Computed values

We ran r2SCAN on ferroelectric strontium bismuth niobate and found that its maximum phonon frequency is 885 1/cm, its first moment of the normalized phonon density of states is 315 1/cm, its Debye characteristic temperature from the first moment of the phonon spectrum is 604 K, its largest frequency gap in the phonon band structure is 0 1/cm, its ZPVE is 58.5 meV per atom and its specific heat at constant volume at 298 K is 0.336 J/(g K).

We ran r2SCAN on cubic La₆Mg₂₂Al in No. 225 and found that its maximum phonon frequency is 303 1/cm, its first moment of the normalized phonon density of states is 162 1/cm, its Debye characteristic temperature from the first moment of the phonon spectrum is 311 K, its largest frequency gap in the phonon band structure is 18 1/cm, its ZPVE is 30.1 meV per atom and its specific heat at constant volume at 298 K is 0.489 J/(g K).

When monoclinic cobalt monosulfide in No. 12 is calculated with r2SCAN+rVV10, the maximum phonon frequency is 372 1/cm, the first moment of the normalized phonon density of states is 236 1/cm, the Debye characteristic temperature from the first moment of the phonon spectrum is 452 K, the largest frequency gap in the phonon band structure is 12 1/cm, the ZPVE is 43.8 meV per atom and the specific heat at constant volume at 298 K is 0.485 J/(g K).

We ran r2SCAN+rVV10 on monoclinic MnSn₂Te₄ in No. 12 and found that its maximum phonon frequency is 188 1/cm, its first moment of the normalized phonon density of states is 95 1/cm, its Debye characteristic temperature from the first moment of the phonon spectrum is 182 K, its largest frequency gap in the phonon band structure is 8 1/cm, its ZPVE is 17.7 meV per atom and its specific heat at constant volume at 298 K is 0.213 J/(g K).

We ran r2SCAN+rVV10 on rhombohedral zirconium(IV) sulfide in No. 166 and found that its maximum phonon frequency is 353 1/cm, its first moment of the normalized phonon density of states is 219 1/cm, its Debye characteristic temperature from the first moment of the phonon spectrum is 420 K, its largest frequency gap in the phonon band structure is 0 1/cm, its ZPVE is 40.7 meV per atom and its specific heat at constant volume at 298 K is 0.434 J/(g K).

We ran r2SCAN on Na4NpO5 in I4/m and found that its maximum phonon frequency is 681 1/cm, its first moment of the normalized phonon density of states is 292 1/cm, its Debye characteristic temperature from the first moment of the phonon spectrum is 561 K, its largest frequency gap in the phonon band structure is 0 1/cm, its ZPVE is 54.4 meV per atom and its specific heat at constant volume at 298 K is 0.507 J/(g K).

When monoclinic ZnSiAsP in No. 9 is calculated with r2SCAN, the maximum phonon frequency is 495 1/cm, the highest zone-center longitudinal optical phonon frequency is 495 1/cm, the first moment of the normalized phonon density of states is 251 1/cm, the Debye characteristic temperature from the first moment of the phonon spectrum is 482 K, the largest frequency gap in the phonon band structure is 50 1/cm and the ZPVE is 46.7 meV per atom.

When tetragonal NdZnSbO in No. 129 is calculated with r2SCAN, the maximum phonon frequency is 515 1/cm, the highest zone-center longitudinal optical phonon frequency is 506 1/cm, the first moment of the normalized phonon density of states is 184 1/cm, the Debye characteristic temperature from the first moment of the phonon spectrum is 352 K, the largest frequency gap in the phonon band structure is 87 1/cm and the ZPVE is 34.2 meV per atom.

When orthorhombic GaAlO₃ in No. 33 is calculated with r2SCAN, the maximum phonon frequency is 882 1/cm, the highest zone-center longitudinal optical phonon frequency is 882 1/cm, the first moment of the normalized phonon density of states is 440 1/cm, the Debye characteristic temperature from the first moment of the phonon spectrum is 845 K, the largest frequency gap in the phonon band structure is 0 1/cm and the ZPVE is 81.9 meV per atom.

When CuAl in Pnma is calculated with r2SCAN, the maximum phonon frequency is 356 1/cm, the first moment of the normalized phonon density of states is 209 1/cm, the Debye characteristic temperature from the first moment of the phonon spectrum is 401 K, the largest frequency gap in the phonon band structure is 0 1/cm, the ZPVE is 38.8 meV per atom and the specific heat at constant volume at 298 K is 0.501 J/(g K).

We ran r2SCAN+rVV10 on rhombohedral PtP₂S₆ in No. 146 and found that its maximum phonon frequency is 597 1/cm, its highest zone-center longitudinal optical phonon frequency is 597 1/cm, its first moment of the normalized phonon density of states is 282 1/cm, its Debye characteristic temperature from the first moment of the phonon spectrum is 542 K, its largest frequency gap in the phonon band structure is 102 1/cm and its ZPVE is 52.5 meV per atom.

When orthorhombic BaCaMgAsP in No. 36 is calculated with r2SCAN+rVV10, the maximum phonon frequency is 360 1/cm, the highest zone-center longitudinal optical phonon frequency is 360 1/cm, the first moment of the normalized phonon density of states is 172 1/cm, the Debye characteristic temperature from the first moment of the phonon spectrum is 329 K, the largest frequency gap in the phonon band structure is 9 1/cm and the ZPVE is 31.9 meV per atom.

When Sn2SeS in Pmn21 is calculated with r2SCAN+rVV10, the maximum phonon frequency is 295 1/cm, the highest zone-center longitudinal optical phonon frequency is 295 1/cm, the first moment of the normalized phonon density of states is 128 1/cm, the Debye characteristic temperature from the first moment of the phonon spectrum is 245 K, the largest frequency gap in the phonon band structure is 11 1/cm and the ZPVE is 23.8 meV per atom.

When rhombohedral tin triphosphide in No. 166 is calculated with r2SCAN, the maximum phonon frequency is 418 1/cm, the first moment of the normalized phonon density of states is 229 1/cm, the Debye characteristic temperature from the first moment of the phonon spectrum is 439 K, the largest frequency gap in the phonon band structure is 59 1/cm, the ZPVE is 42.5 meV per atom and the specific heat at constant volume at 298 K is 0.417 J/(g K).

When tetragonal AlVAsO₆ in No. 102 is calculated with r2SCAN+U, the maximum phonon frequency is 844 1/cm, the first moment of the normalized phonon density of states is 463 1/cm, the Debye characteristic temperature from the first moment of the phonon spectrum is 888 K, the largest frequency gap in the phonon band structure is 0 1/cm, the ZPVE is 86.1 meV per atom and the specific heat at constant volume at 298 K is 0.601 J/(g K).

We ran r2SCAN+U on rhombohedral NiTi₄(PO₄)₆ in No. 148 and found that its maximum phonon frequency is 1293 1/cm, its highest zone-center longitudinal optical phonon frequency is 1289 1/cm, its first moment of the normalized phonon density of states is 505 1/cm, its Debye characteristic temperature from the first moment of the phonon spectrum is 969 K, its largest frequency gap in the phonon band structure is 246 1/cm and its ZPVE is 93.9 meV per atom.